Computed values

compound; space group; case; method; remark; result; experimental value
Ho2CP2O2; C2/m, #12; -; PBEsol; -; magnetic moment 1.11 μB/atom; -
Ta3Ag2; I4/mmm; (110) surface, 4.7 Å film; EAM (force field); -; surface energy 1.49 J/m2; -
Rb3CrF6; Fm-3m, #225; -; vdW-DF; doubtful: it includes the strain energy of another functional's geometry; formation energy -3.12 eV/atom; -
Ba2GaSnAs; P-1, #2; Sn_{As}^0 center, pure-element reservoirs, 30-atom supercell; PBEsol; -; formation energy 1.87 eV; -
PdAuSn; I4mm, #107; Cd_{Au} center, 1/9 substitution; HISS; -; density of states within about 0.4 eV of the Fermi level 0.277 states/eV per atom; -
Pd6CuAl2; Fmmm; (100) surface, 4.0 Å film; PBEsol; -; surface energy 1.80 J/m2; -
ZrVSe4; P21, #4; v_{V}^0 center, pure-element reservoirs, 24-atom supercell; HSE06; doubtful: it includes the strain energy of another functional's geometry; formation energy 4.27 eV; -
AuAl; P-31m, #162; -; r2SCAN+SOC; -; density of states within about 0.4 eV of the Fermi level 0.195 states/eV per atom; -
PdCr2Te4; I41/amd, #141; Ti_{Cr} center, 1/8 substitution; HSE06; doubtful: it includes the strain energy of another functional's geometry; substitution energy -1.08 eV; -
MnGeSe4; P2/m, #10; -; rVV10; -; "density of states within about 0.2 eV of the Fermi level 0.412 states/eV per atom; spin polarisation near the Fermi level -4.00 %; largest spin moment on one atom 2.779 μB"; -
(010)-oriented Y3Sc2InN6 surface; Cmmm, #65; 21.3-Å-thick slab; HSE06; -; ionization potential 3.91 eV; -
GaAl3PSb3; R3m, #160; V_{Ga}^0 center, pure-element reservoirs, 32-atom supercell; HSE06; doubtful: it includes the strain energy of another functional's geometry; formation energy 3.97 eV; -
CdCuSi2P4; I-4, #82; -; PET-OMAD-S (machine-learned potential); -; volume 19.1 Å³/atom; -
(110)-oriented Ga2AsBi surface; I-42d, #122; 14.9-Å-thick slab; r2SCAN; -; "mean distance to the nearest neighbour 2.524 Å; distance between the film's outermost nuclei 13.45 Å; shortest distance between two atoms 2.417 Å"; -
LaLuO3; P63/mmc; (11-20) surface, 5.7 Å film; HSE06; -; computed band gap 3.63 eV; bulk LaLuO3 (perovskite, Pnma): optical gap = 5.6 eV
(100)-oriented CaCo2Si2N surface; I4/mmm, #139; 3.7-Å-thick slab; PBEsol; -; magnetic moment 0.19 μB/atom; -
SrCaMg5Ag; Pm; -; HSE06; -; density of states within about 0.4 eV of the Fermi level 0.415 states/eV per atom; -
RbCuO2; Cmcm; (100) surface, 9.7 Å film; HISS; -; electron affinity 1.98 eV; -
NbIrCu4; F-43m; neutral Nb-on-Cu antisite, 24-atom cell, from the pure elements; HSE06; doubtful: it includes the strain energy of another functional's geometry; formation energy 1.96 eV; -
Mg2Pt3Al; Cmmm, #65; -; r2SCAN; -; "lattice constant a 4.129 Å; lattice constant b 12.39 Å; lattice constant c 7.068 Å; density 12.14 g/cm³; mean distance to the nearest neighbour 2.667 Å; shortest distance between two atoms 2.623 Å"; -
CuAuSn; F-43m, #216; -; r2SCAN+SOC; -; "density of states within about 0.2 eV of the Fermi level 0.330 states/eV per atom; mean Fermi velocity 12.37 10⁵ m/s"; -
Hf7TiC8; C2/m; -; PBEsol; -; "density of states within about 0.4 eV of the Fermi level 0.150 states/eV per atom; shear modulus (Hill average) 185.6 GPa; Young's modulus (Hill average) 445.7 GPa; Poisson's ratio (Hill average) 0.201"; -
MnNiS2O8; P-3m1; -; PBEsol; -; computed band gap 0.96 eV; -
Hf2Zr3N4; P-3m1, #164; -; BEEF-vdW; doubtful: it includes the strain energy of another functional's geometry; formation energy -1.52 eV/atom; -